DFT results

PBEsol predicts that Mg2ZrTiO6 (C2/m) has a volume of 10.9 Å^3/atom. PBEsol+DMFT gives RuSn (P213) a largest long-lived d-shell local moment in the paramagnetic state of 0.150 Bohr magnetons and a largest equal-time local magnetic moment of any d shell of 1.460 Bohr magnetons. PBEsol gives CuGa4AlTe8 (P-42m) an isotropic shear modulus μ (Hill approximation) of 20.95 GPa, a Young's modulus (Voigt–Reuss–Hill average) of 52.64 GPa, a second-order elastic constant C11 of 54.91 GPa, a second-order elastic constant C12 of 29.31 GPa and a second-order elastic constant C13 of 25.80 GPa. GAM gives Ga5AlP2As4 (R3) (uniaxially strained by +1.2% along [1-100]) an E_strain of 1.044 meV per atom and an applied uniaxial stress (σ > 0 for tension) of 1.329 GPa. LDA predicts that Ba4SbP (P4/mmm) (remark: without LO-TO splitting) has an ω_max(Γ) of 229 1/cm. PBEsol predicts that Zn3Si (Pmm2) has a calculated bandgap energy of 0.00 eV. GFN1-xTB (tight binding) gives Cu2CdI4 (P-42m) an average electron effective mass of 0.21 m₀. HSEsol predicts that CaFeC (P4/nmm) has a volume of 15.7 Å^3/atom. MACE-MPA-0 (machine-learned potential) predicts that K2TlInI4 (P2/m) has a lowest q = 0 optical phonon frequency ν_opt (minus sign if imaginary) of 23.92 1/cm. TM predicts that Hf3AuCu2 (P4/mmm) has a formation energy per atom of -0.18 eV per atom. OFR2 gives Pd5PtAg2 (P2/m) a density of states within about 0.2 eV of the Fermi energy of 1.406 states/eV per atom. r2SCAN predicts that BeCd2Te3 (P3m1) has a formation energy per atom of -0.45 eV per atom. TASK gives Li2PbSe2 (P-3m1) a calculated bandgap energy of 2.94 eV. PBEsol gives Mg2HgZnSe4 (P-4m2) a formation energy per atom of -0.81 eV per atom. HSE06 gives Al3PAs2 (P3m1) (pressurized to 6 GPa) a calculated bandgap energy of 1.94 eV. r2SCAN gives Co4AlSi3 (Im-3m) a density of states within about 0.4 eV of the Fermi energy of 0.158 states/eV per atom, a spin polarization near EF of 48.49 %, a frequency of the highest optical mode at Γ in the computed cell of 416.4 1/cm, a maximum local spin moment of 0.882 Bohr magnetons and an energy relative to the composition-weighted average of CoSi and CoAl in their Pm-3m forms of -76.31 meV per atom.